{"formula": "hexagonal SnSc4N3", "sg": "P6_3/mmc", "xc": "DFT-r2SCAN", "maximum ρλ over the transport axes [×10⁻¹⁶ Ω m²]": 95.4}
{"formula": "monoclinic GaAgCu", "sg": "C2/m", "xc": "DFT-r2SCAN", "maximum ρλ over the transport axes [×10⁻¹⁶ Ω m²]": 12.8}
{"formula": "tetragonal InPd6Ta", "sg": "P4/mmm", "xc": "DFT-r2SCAN", "maximum ρλ over the transport axes [×10⁻¹⁶ Ω m²]": 49.3}
{"formula": "La2Zn3In2", "sg": "C2/m", "xc": "DFT-r2SCAN", "maximum ρλ over the transport axes [×10⁻¹⁶ Ω m²]": 22.1}
{"formula": "orthorhombic Ga3NiSr2", "sg": "Pmm2", "xc": "DFT-r2SCAN", "maximum ρλ over the transport axes [×10⁻¹⁶ Ω m²]": 21.9}
{"formula": "HfTa2Rh5", "sg": "Pbam", "xc": "DFT-r2SCAN", "maximum ρλ over the transport axes [×10⁻¹⁶ Ω m²]": 27.0}
{"formula": "triclinic AlGa2Ag4", "sg": "P-1", "xc": "DFT-r2SCAN", "maximum ρλ over the transport axes [×10⁻¹⁶ Ω m²]": 14.3}
{"formula": "Cu2AuIn4", "sg": "R-3m", "xc": "DFT-r2SCAN", "maximum ρλ over the transport axes [×10⁻¹⁶ Ω m²]": 13.1}
{"formula": "Mn2TaGe", "sg": "I4/mmm", "xc": "DFT-r2SCAN", "maximum ρλ over the transport axes [×10⁻¹⁶ Ω m²]": 17.2}
{"formula": "monoclinic Bi2Ti5", "sg": "C2/m", "xc": "DFT-r2SCAN", "maximum ρλ over the transport axes [×10⁻¹⁶ Ω m²]": 36.2}
{"formula": "tetragonal CrMo4Nb5", "sg": "P4/mmm", "xc": "DFT-r2SCAN", "maximum ρλ over the transport axes [×10⁻¹⁶ Ω m²]": 11.9}
{"formula": "PdRh2Te6", "sg": "P-31m", "xc": "r²SCAN+rVV10", "maximum ρλ over the transport axes [×10⁻¹⁶ Ω m²]": 23.3}
{"formula": "orthorhombic Cu2IrSc6", "sg": "Immm", "xc": "DFT-r2SCAN", "maximum ρλ over the transport axes [×10⁻¹⁶ Ω m²]": 42.3}
{"formula": "monoclinic FeNiSe4", "sg": "C2/m", "xc": "r²SCAN+rVV10", "maximum ρλ over the transport axes [×10⁻¹⁶ Ω m²]": 76.5}
{"formula": "YPtIn4", "sg": "Cmcm", "xc": "DFT-r2SCAN", "maximum ρλ over the transport axes [×10⁻¹⁶ Ω m²]": 43.9}
{"formula": "rhombohedral In4MgY3Te8", "sg": "R-3m", "xc": "r²SCAN+rVV10", "maximum ρλ over the transport axes [×10⁻¹⁶ Ω m²]": 76.8}